Simulation summary

[N12] orthorhombic As1 Cd1 Sb1 Sn1 (I212121), neutral antimony interstitial, 32-atom cell, μi = μi(pure element) (remark: doubtful: it includes the strain energy of another functional's geometry): defect formation energy = 2.18 eV